Simulation summary

## (2×2)-O_hcp/Ru(0001) at θ_O = 0.25, Si atom (in a molecule with no bond to the surface; bonded to O and 3 C) of intact adsorbed SiMe3(OEt), adsorbed at an areal density of 0.99/nm²
r2SCAN+rVV10 results
bond length Si-O: 1.66 Å
shortest bond length Si-C: 1.86 Å
longest bond length Si-C: 1.87 Å
height above the adsorbate-free surface's top heavy atom: 2.7 Å